Computed values

When ScAlO3 (R32) (R3 order with 43% unlike pairs) is calculated with PBEsol, the energy per atom referenced to the R3c atomic arrangement is 40.64 meV atom⁻¹.
When ScGaO3 (R32, rhombohedral) (R32 order with 12% unlike pairs) is calculated with r²SCAN (remark: doubtful: it includes the strain energy of another functional's geometry), the energy per atom referenced to the R3c atomic arrangement is 1.811 meV atom⁻¹.